[rev-vdW-DF2] (101)-oriented alpha-cristobalite SiO2 with 4.9 Q3 Si-OH surface sites per nm², band of the Si-O stretch of OH bonded to Hf and Si (one mode per cell) at the reacting site after the step O-Hf(C5H5)(OH)2* + H2O → O-Hf(OH)3* + CpH (earlier: HfCp(NMe2)3 binds at O-H and loses NMe2 as HNMe2, then H2O replaces the grafted group's NMe2 with OH, releasing HNMe2 (twice)), cell area 1.6 nm² (remark: not checked against measurements; the product may have lower forms): integrated IR absorption intensity per cell, polarised along the surface normal = 12 km/mol